Within the study of a defect (r2SCAN, against HSE06's band edges), lithium substituting for zinc in AgInS$_4$Zn$_2$ in I-42m is found to have a defect's formation energy in mid-gap, under the growth that favours it of 0.15 eV.

NaTaTe$_2$ in P6$_3$/mmc was studied in r2SCAN+rVV10, where its density equals 7.68 g/cm³, its energy above competing phases equals 46 meV/atom and its cohesive energy equals 4.25 eV/atom.

AlAs$_4$K$_4$Nb in I222 was studied in r2SCAN+rVV10, where its volume equals 30.2 Å³ per atom.

Ca$_5$O$_{12}$Pd$_7$ in Pmma was studied in r2SCANh, where its volume equals 11.9 Å³ per atom.

Within r²SCAN, Hg$_3$MoTe$_2$ in P-6m2 is found to have a shear modulus of 12 GPa and a Young's modulus of 30 GPa.

BiCsTe$_2$(10-11) surface in P6$_3$/mmc was studied in r2SCAN+rVV10, where its surface energy equals 0.35 J/m².

Within r²SCAN, O$_3$Y$_2$ in R-3c is found to have a density of 5.15 g/cm³, an energy above competing phases of 50 meV/atom and a cohesive energy of 7.17 eV/atom. Experiment gives O3Y2 (bcc, Ia-3) a density of 5.03 g/cm³. Experiment gives O3Y2 (cubic, Ia-3) a cohesive energy of 7.27 eV per atom (atomization enthalpy at 298 K, thermochemical cycle).

NaSe$_2$Ta in R3m was studied in r2SCAN+rVV10, where its volume equals 19.9 Å³ per atom.

LiMg2V4B10F2 in R-3m (no spin) was studied in r²SCAN, where its formation energy equals -1.05 eV per atom.

BaF$_6$Hf in R-3 was studied in r²SCAN, where its density equals 6.02 g/cm³, its energy above competing phases equals 29 meV/atom and its cohesive energy equals 5.87 eV/atom.

Within r²SCAN, CrGa$_2$Pt$_4$ in Ibam is found to have a largest atomic moment of 3.21 μB, a magnetisation of 0.00 T, a size of the spin polarisation at Fermi level of 0.00 % and a lead of parallel spins over the best other order of -177.9 meV per magnetic atom.

Cu in dilute solid solution in TaW$_2$ in I4/mmm was studied in PBEsol, where its heat of solution of Cu equals 1.73 eV, its heat of solution of Cu at saturation equals 1.73 eV, its change of volume by one atom of Cu equals -1.9 Å³ and its excess of the heat at saturation over that from the element equals 0.00 eV.

Within r²SCAN, Co$_3$Ni$_3$Ti$_2$ in P-6m2 is found to have a volume of 11.5 Å³ per atom.

BrS$_2$ScSn in Pnma was studied in HSE06, where its computed band gap equals 2.41 eV.

Within r²SCAN, RbSr$_2$CmSn$_{12}$O$_{16}$ in P3 is found to have a formation energy of -1.78 eV per atom.

Au$_{11}$Cu$_2$K$_3$ in Immm was studied in r²SCAN, where its formation energy equals -0.23 eV per atom.

Ga$_2$Te$_3$ in P4$_2$/mnm was studied in r2SCAN+rVV10, where its bulk modulus equals 27 GPa.

Within r²SCAN, Mo$_2$O$_7$Sr in R-3m is found to have a formation energy of -2.42 eV per atom.

Hf$_2$N$_2$ScTl$_2$ in P-3m1 was studied in r²SCAN, where its volume equals 16.9 Å³ per atom.

BaCuS$_3$Sc in Cmcm was studied in r²SCAN, where its electronic permittivity by r2SCAN equals 6.87.

Within HSE06+D3, CsSbSr in Pnma is found to have a formation energy of -0.94 eV per atom.

O$_4$Zn$_2$Zr in R-3 was studied in r²SCAN, where its net magnetic moment equals 0.00 μB per atom.

Ca$_{12}$CuIr$_6$Mg$_5$O$_{36}$ in P-1 was studied in r²SCAN, where its volume equals 11.4 Å³ per atom.

Within G₀W₀@r2SCAN, Ca$_2$HfO$_4$ in Pbam is found to have a computed band gap by G0W0 of 6.27 eV.

AlBeCuHgTe$_5$Zn in C2 was studied in r2SCAN+rVV10, where its binding energy of a hydrogen-like donor equals 20.4 meV, its orbital radius of a hydrogen-like donor equals 29.7 Å and its static permittivity that screens a point charge equals 11.8.

GeNi$_2$PSr$_2$(111) surface in P2$_1$ (non-spin-polarized) was studied in r²SCAN, where its surface energy equals 1.06 J/m².

Co$_2$FeGaGeMnNi$_2$ in P-4m2 was studied in r²SCAN, where its largest atomic moment equals 3.63 μB, its magnetisation equals 1.39 T and its lead of parallel spins over the best other order equals 70 meV per magnetic atom.

Within PBE0, BeO$_9$Si$_4$ in Ccc2 is found to have a volume of 12.7 Å³ per atom.

Within revTPSS, TaMoC in P4/nmm is found to have a density of 12.58 g/cm³ and a states at Fermi level of 0.59 per eV per atom.

As$_7$Cs$_6$RbS$_{15}$Si in P1 was studied in r2SCAN+rVV10, where its density equals 3.40 g/cm³, its energy above competing phases equals 49 meV/atom and its cohesive energy equals 3.39 eV/atom.

B$_2$SSe in P3m1 was studied in optB86b-vdW, where its net magnetic moment equals 0.00 μB per atom.

Co13Zn2GeN3 in C2/m was studied in r²SCAN (remark: the magnetic order is undecided), where its largest atomic moment equals 2.22 μB, its magnetisation equals 0.95 T, its size of the spin polarisation at Fermi level equals 38 % and its lead of parallel spins over the best other order equals 3 meV per magnetic atom.